DFT results

Formula; Symmetry; Theory; Remark; Magnetic moment [μB per atom]
Li2PdSn2; No. 141; DFT-r2SCAN; -; 0.0
SrAlSiN3; No. 9; DFT-r2SCAN; -; 0.0
FeNiP4; No. 7; DFT-r2SCAN; -; 0.0
Ca3Zn6Ga5; No. 12; DFT-r2SCAN; -; 0.0
KAg2Sb; No. 11; DFT-PBEsol; -; 0.0
NbOBrF; Imm2; r²SCAN+rVV10; -; 0.0
K2GeCl6; No. 87; r²SCAN+rVV10; -; 0.0
D0a NbPt3; -; DFT-PBE; -; 0.0
Ac3InO6; No. 148; DFT-r2SCAN; -; 0.0
K2Hg3Se4; Pbcn; r²SCAN+rVV10; -; 0.0
Rb2LiVO4; No. 36; DFT-r2SCAN; -; 0.0
RbAcZr2O6; No. 31; DFT-r2SCAN; -; 0.0
PrPtSb; No. 216; DFT-r2SCAN; 4f moments left out; 0.0
TbS; No. 225; DFT-r2SCAN; 4f moments left out; 0.0
ScAgAu3; No. 8; DFT-PBEsol; -; 0.0
Pd5Cd4Si; No. 123; DFT-PBEsol; -; 0.0
Tl5Te2Br; No. 140; DFT-PBEsol; -; 0.0
LaLuCuSbTe2; No. 63; r²SCAN+rVV10; -; 0.0
Bi2InAlSe6; No. 160; optB86b-vdW; -; 0.0
NaHg2O2Br; P6222; DFT-r2SCAN; -; 0.0
In3I2Cl; C2/m; r²SCAN+rVV10; -; 0.0
KBaCoH6; No. 216; DFT-r2SCAN; -; 0.0
Ag2PtBr6; No. 149; r²SCAN+rVV10; -; 0.0
Li5ReO6; No. 151; DFT-r2SCAN; -; 0.0